SrZnO2 (strontium zinc oxide) (Pnma, no. 62), (100) surface, 14.5-Å-thick slab by r2SCAN+SOC (remark: doubtful: the cells may differ in a second way, such as a distortion that only some of them made, so their differences needn't come from the stated change) → CBM depth below vacuum 3.78 eV
As4Ga5N (Imm2, no. 44), (100) surface, 7.7-Å-thick slab by DFT (PBEsol) → CBM depth below vacuum 3.97 eV
Mo2S2SeTe (C2/m), sheet, 3 layers by HSE06+D3 (remark: doubtful) → CBM depth below vacuum 3.61 eV
Hf3TiS4Se4 (Cm), sheet, 2 layers by HSE03 → CBM depth below vacuum 5.25 eV
CrO5P, substitutional N on the P site (NP) in a sheet, 1 in every 4 substituted by HSE12s → CBM depth below vacuum 5.47 eV
Hg2InRbTe4 (I222, no. 23), (010) surface, 13.2-Å-thick slab by HSE06 hybrid DFT → CBM depth below vacuum 3.59 eV
SeTe3W2, sheet by r2SCAN meta-GGA (remark: doubtful) → CBM depth below vacuum 3.86 eV
Mg2Se4TeZn3 (R3m, no. 160), (11-20) surface, 6.2-Å-thick slab by HSEsol+SOC → CBM depth below vacuum 3.33 eV
AlAsIn2N2 (Imm2, no. 44), (100) surface, 9.2-Å-thick slab by SOGGA → CBM depth below vacuum 4.58 eV
Bi2CaS4 (R-3m, no. 166), sheet, 1-layer by r2SCAN+D3(BJ) → CBM depth below vacuum 4.73 eV
Ga2SSeTe (Cc, no. 9), (010) surface, 10.3-Å-thick slab by r2SCAN meta-GGA → CBM depth below vacuum 4.27 eV
AuBiO2 (P2_1/m, no. 11), (001) surface, 11.8-Å-thick slab by HSE06 hybrid DFT → CBM depth below vacuum 2.86 eV
Al4AsGaP4 (Cm, no. 8), (010) surface, 7.8-Å-thick slab by WC+SOC → CBM depth below vacuum 4.34 eV
AsGa2InN2 (P3m1, no. 156), (11-20) surface, 5.3-Å-thick slab by DFT (PBEsol) → CBM depth below vacuum 4.57 eV
HKSe3 (P-1, no. 2), (001) surface, 18.9-Å-thick slab by HSE06 hybrid DFT → CBM depth below vacuum 3.64 eV
SrYAuSe3 (P21/m), (010) surface, 10.2 Å film by optB88-vdW → CBM depth below vacuum 4.28 eV